Simulation summary

## hexagonal FeGe (P6/mmm, hexagonal), +3% uniaxial deformation along [0001], cell otherwise fixed
MACE-MPA-0 (machine-learned potential) results
E_strain: 9.218 meV per atom
σ (uniaxial, tension positive): 6.553 GPa

## WS₃ (Pm3̄m, cubic), uniaxially strained by +0.5% along [111]
GFN1-xTB (tight binding) results
remark: doubtful: the k-mesh, or the interpolation on it, may be too coarse
E_strain: 0.160 meV per atom
σ (uniaxial, tension positive): 0.362 GPa

## TiFe₂Al (P4/mmm, tetragonal), -2.25% biaxial strain in (100), no Poisson relaxation
EAM (force field) results
E_strain: 9.498 meV per atom
direction-averaged in-plane stress σip (positive for tension): -5.467 GPa

## SrTa₂O₆ (P3̄1m, trigonal), +2.4% biaxial strain in (101̄0), no Poisson relaxation
PBEsol results
E_strain: 10.09 meV per atom
direction-averaged in-plane stress σip (positive for tension): 4.822 GPa

## CSi₅ (R32, rhombohedral), under biaxial strain of +1% in the (0001) plane
SevenNet-0 (machine-learned potential) results
E_strain: 1.763 meV per atom
direction-averaged in-plane stress σip (positive for tension): 1.706 GPa

## In₃Ga₅Sb₅As₃ (Pmm2, orthorhombic), under biaxial strain of +0.5% in the (100) plane
PBEsol results
E_strain: 0.433 meV per atom
direction-averaged in-plane stress σip (positive for tension): 0.544 GPa

## ZrTe₅ (Cmcm, orthorhombic), -3% biaxial strain in (001), no Poisson relaxation
r2SCAN+D3(BJ) results
E_strain: 13.05 meV per atom
direction-averaged in-plane stress σip (positive for tension): -2.191 GPa

## Co4N (Pm-3m), +2.25% biaxial strain in the (001) plane
SevenNet-l3i5 (machine-learned potential) results
E_strain: 7.317 meV per atom
direction-averaged in-plane stress σip (positive for tension): 5.295 GPa

## andalusite (Al₂SiO₅), strained +5.4% in shear between [100] and [001]
rigid-ion Morse (force field) results
E_strain: 6.389 meV per atom
tangential stress: 3.606 GPa

## Heusler TiCo₂Sn, +3% biaxial strain in (110), no Poisson relaxation
MACE-MPA-0 (machine-learned potential) results
E_strain: 26.80 meV per atom
direction-averaged in-plane stress σip (positive for tension): 9.544 GPa

## In6P3AsSb2 (P3m1), +2% uniaxial strain along [0001], other dimensions held
PET-OMat-S (machine-learned potential) results
E_strain: 3.145 meV per atom
σ (uniaxial, tension positive): 1.690 GPa

## Pd₃Si₄ (C2/m, monoclinic), under biaxial strain of +1% in the (100) plane
SevenNet-0 (machine-learned potential) results
E_strain: 1.062 meV per atom
direction-averaged in-plane stress σip (positive for tension): 1.033 GPa